Computed values

According to phonons at Γ and the response to a field (r²SCAN), CuZn3InS5 in P1 has a static permittivity, as AMSET was given it of 9.2 and a polar phonon's effective energy of 39 meV.
At the B3LYP level, BaZnO2 in No. 152 shows an electronic permittivity of 3.59, a lowest optical vibration at Γ of 69 cm⁻¹ and a highest vibration at Γ, with the longitudinal shift of 604 cm⁻¹.